DFT results

Within r²SCAN, Ge₂Te₂Zr₅ [Cmce] is found to have a ΔE_f of -0.93 eV per atom.